Computed values

amorphous Si2N2O, reaction Si-N + CH3OH → Si-OCH3 + H-N of one molecule with one Si-N bond, at one 1.73 Å bond picked for a low transition state, with the attacked Si bonded to 1 O and 3 N, and the leaving N to 3 Si at angles of 93° and 156° to the bond, with the molecule beside it, before it reacts
functional: r2SCAN+rVV10
remark: a learned potential made the glass; other bonds change too
distance from the attacked Si to the leaving N: 1.73 Å
distance from the attacked Si to the molecule's O: 4.91 Å
distance from the molecule's O to the transferred H: 1.00 Å
distance from the leaving N to the transferred H: 5.42 Å

amorphous Si₂₈B₂₄N₅₄C₈H₁₀ cell representing SiBCN with 8 at.% H, reaction Si-N + HBr → Si-Br + H-N of one molecule with one Si-N bond, at one 1.69 Å bond picked as typical, with the attacked Si bonded to 3 N and 1 C, and the leaving N to 1 H and 2 Si at angles of 110° and 123° to the bond, in the product
functional: r2SCAN+rVV10
remark: the glass is a bond-switching model; other bonds change too; the molecule splits at another bond first
distance from the attacked Si to the leaving N: 3.26 Å
distance from the attacked Si to the molecule's Br: 2.27 Å
distance from the molecule's Br to the transferred H: 3.14 Å
distance from the leaving N to the transferred H: 1.02 Å

amorphous Si4O5N2, reaction Si-N + HBr → Si-Br + H-N of one molecule with one Si-N bond, at one 1.75 Å bond picked for a low transition state, with the attacked Si bonded to 2 O and 2 N, and the leaving N to 3 Si at angles of 115° and 129° to the bond, with the molecule beside it, before it reacts
functional: r2SCAN+rVV10
remark: a learned potential made the glass
distance from the attacked Si to the leaving N: 1.75 Å
distance from the attacked Si to the molecule's Br: 3.53 Å
distance from the molecule's Br to the transferred H: 1.44 Å
distance from the leaving N to the transferred H: 3.84 Å